First-principles data

formula	system	method	remark	electric quadrupole coupling constant C_Q of the O-17 nucleus [MHz]	electric-field-gradient (EFG) asymmetry η
InGaZnO4 with an amorphous structure	O atom (bonded to 1 Ga and 2 Zn; 2.93 Å from the defect) at interstitial H (charge -1; as H on metal; nearest metals Zn at 1.6 Å, In at 2.0 Å, Zn at 2.5 Å, Zn at 2.5 Å and Ga at 3.0 Å)	DFT-r2SCAN	such values missed their lab check; a learned potential made the glass; usually not the lowest form at this charge; the sign means little, as η is near 1	-3.49	0.98